Simulation summary

antipolar o-HfO₂ (Pbca) with 12.5% of cation sites occupied by Y and 6.25% by Mo, cell and ions relaxed to zero stress, single Hf₂₆Y₄Mo₂O₆₄ SQS cell by DFT (r2SCAN) (remark: not checked against measurements) -> shortest pseudocubic lattice parameter 5.045 Å, middle pseudocubic lattice parameter 5.094 Å, largest pseudocubic lattice parameter 5.257 Å
orthorhombic Hf₀.₅Zr₀.₅O₂ (space group Pbca, antipolar), on a (101) polar-phase template at +3% epitaxial strain, in its own energetically favored orientation, one Hf₁₆Zr₁₆O₆₄ quasirandom configuration by DFT-PBEsol (remark: not checked against measurements) -> shortest pseudocubic lattice parameter 5.099 Å, middle pseudocubic lattice parameter 5.144 Å, largest pseudocubic lattice parameter 5.185 Å
monoclinic (P21/c) Hf0.5Zr0.5O2 with Tm on 12.5% of the cation sites and compensating vacancies on 3.12% of the O sites, stress-free, one quasi-random Hf14Zr14Tm4O62 cell by hybrid DFT (HSE06) (remark: not checked against measurements) -> shortest pseudocubic lattice parameter 5.178 Å, middle pseudocubic lattice parameter 5.205 Å, largest pseudocubic lattice parameter 5.331 Å
tetragonal (P42/nmc) Hf₀.₇₅Zr₀.₂₅O₂:Ba with Ba at a cation-site fraction of 6.25% and compensating V_O at an O-site fraction of 3.12%, cell and ions relaxed to zero stress, single Hf₂₃Zr₇Ba₂O₆₂ SQS cell by DFT-PBEsol (remark: not checked against measurements; the tetragonal cell is distorted, and is tetragonal only on average) -> shortest pseudocubic lattice parameter 5.102 Å, middle pseudocubic lattice parameter 5.121 Å, largest pseudocubic lattice parameter 5.190 Å
Mg/Ta co-doped tetragonal Hf₀.₅Zr₀.₅O₂ (P42/nmc) with 6.25% Mg and 12.5% Ta on the cation sites, cell and ions relaxed to zero stress, single Hf₁₃Zr₁₃Ta₄Mg₂O₆₄ SQS cell by DFT-PBEsol (remark: not checked against measurements; the tetragonal cell is distorted, and is tetragonal only on average) -> shortest pseudocubic lattice parameter 5.037 Å, middle pseudocubic lattice parameter 5.054 Å, largest pseudocubic lattice parameter 5.173 Å
monoclinic (P21/c) Hf0.5Zr0.5O2 with Y on 6.25% of the cation sites and H on 3.12% of the anion sites, stress-free, one quasi-random Hf15Zr15Y2O62H2 cell by DFT (r2SCAN) (remark: not checked against measurements) -> shortest pseudocubic lattice parameter 5.155 Å, middle pseudocubic lattice parameter 5.202 Å, largest pseudocubic lattice parameter 5.333 Å
ZrO₂ in the tetragonal P42/nmc phase with S at an anion-site fraction of 1.56%, Zr₃₂O₆₃S periodic cell, no epitaxial constraint, relaxed lattice by DFT (r2SCAN) (remark: not checked against measurements; the tetragonal cell has distorted in this method) -> shortest pseudocubic lattice parameter 5.125 Å, middle pseudocubic lattice parameter 5.128 Å, largest pseudocubic lattice parameter 5.277 Å
HfO₂:Sr,Mo (6.25 and 6.25 cat%, respectively) in the monoclinic P21/c phase, cell and ions relaxed to zero stress, single Hf₂₈Sr₂Mo₂O₆₄ SQS cell by hybrid DFT (HSE06) (remark: not checked against measurements) -> shortest pseudocubic lattice parameter 5.157 Å, middle pseudocubic lattice parameter 5.162 Å, largest pseudocubic lattice parameter 5.396 Å
tetragonal (P42/nmc) HfO₂:Lu with Lu at a cation-site fraction of 6.25% and compensating V_O at an O-site fraction of 1.56%, on a (111) polar-phase template at 0% epitaxial strain, in its own energetically favored orientation, one Hf₃₀Lu₂O₆₃ quasirandom configuration by DFT (LDA) (remark: not checked against measurements) -> shortest pseudocubic lattice parameter 5.020 Å, middle pseudocubic lattice parameter 5.031 Å, largest pseudocubic lattice parameter 5.091 Å
nonpolar orthorhombic HfO₂ (space group Pbcn) with Sr substituting 3.12% of the cations, 1.56% of the O sites vacant for charge compensation and a further 1.56% of the O sites vacant without compensation, cell and ions relaxed to zero stress, single Hf₃₁SrO₆₂ SQS cell by r2SCAN+rVV10 (remark: not checked against measurements) -> shortest pseudocubic lattice parameter 4.932 Å, middle pseudocubic lattice parameter 5.196 Å, largest pseudocubic lattice parameter 5.667 Å
orthorhombic antipolar Hf₀.₂₅Zr₀.₇₅O₂ (space group No. 61, Pbca) containing gallium on 12.5% of its cation sites and charge-balancing oxygen vacancies on 3.12% of its O sites, cell and ions relaxed to zero stress, single Zr₂₁Hf₇Ga₄O₆₂ SQS cell by DFT (r2SCAN) (remark: not checked against measurements) -> shortest pseudocubic lattice parameter 5.044 Å, middle pseudocubic lattice parameter 5.076 Å, largest pseudocubic lattice parameter 5.198 Å
HfO₂:Sc,P (3.12 and 3.12 cat%, respectively) in the monoclinic P21/c phase, cell and ions relaxed to zero stress, single Hf₃₀ScPO₆₄ SQS cell by r2SCAN+rVV10 (remark: not checked against measurements) -> shortest pseudocubic lattice parameter 5.105 Å, middle pseudocubic lattice parameter 5.150 Å, largest pseudocubic lattice parameter 5.323 Å
antipolar o-Hf₀.₅Zr₀.₅O₂ (Pbca) with 6.25% of cation sites occupied by Mg and 12.5% by Nb, cell and ions relaxed to zero stress, single Hf₁₃Zr₁₃Nb₄Mg₂O₆₄ SQS cell by DFT (r2SCAN) (remark: not checked against measurements) -> shortest pseudocubic lattice parameter 4.999 Å, middle pseudocubic lattice parameter 5.061 Å, largest pseudocubic lattice parameter 5.225 Å
antipolar orthorhombic (Pbca) Hf0.5Zr0.5O2 with Gd on 12.5% of the cation sites and compensating vacancies on 3.12% of the O sites, clamped to the polar phase's (111) plane at +2% biaxial strain, in its own lowest orientation, one quasi-random Hf14Zr14Gd4O62 cell by DFT-PBEsol (remark: not checked against measurements) -> shortest pseudocubic lattice parameter 5.112 Å, middle pseudocubic lattice parameter 5.166 Å, largest pseudocubic lattice parameter 5.273 Å
non-polar orthorhombic (Pbcn) HfO2 with Sc on 12.5% of the cation sites and W on 6.25% of the cation sites, stress-free, one quasi-random Hf26Sc4W2O64 cell by r2SCAN+rVV10 (remark: not checked against measurements) -> shortest pseudocubic lattice parameter 4.878 Å, middle pseudocubic lattice parameter 5.194 Å, largest pseudocubic lattice parameter 5.714 Å
antipolar Pbca phase of Hf₀.₅Zr₀.₅O₂ with 6.25% of the cations replaced by La, another 6.25% by Gd and 3.12% of the O atoms removed for charge compensation, cell and ions relaxed to zero stress, single Hf₁₄Zr₁₄La₂Gd₂O₆₂ SQS cell by DFT-PBEsol (remark: not checked against measurements) -> shortest pseudocubic lattice parameter 5.077 Å, middle pseudocubic lattice parameter 5.142 Å, largest pseudocubic lattice parameter 5.272 Å
monoclinic (P21/c) HfO2 with Y on 12.5% of the cation sites and W on 6.25% of the cation sites, stress-free, one quasi-random Hf26Y4W2O64 cell by DFT (r2SCAN) (remark: not checked against measurements) -> shortest pseudocubic lattice parameter 5.146 Å, middle pseudocubic lattice parameter 5.204 Å, largest pseudocubic lattice parameter 5.320 Å
polar orthorhombic (Pca21) ZrO₂ with Sn on 6.25% of the cation sites, on a (001) polar-phase template at -2% epitaxial strain, in its own energetically favored orientation, one Zr₃₀Sn₂O₆₄ quasirandom configuration by DFT-PBEsol (remark: not checked against measurements) -> shortest pseudocubic lattice parameter 4.947 Å, middle pseudocubic lattice parameter 5.158 Å, largest pseudocubic lattice parameter 5.282 Å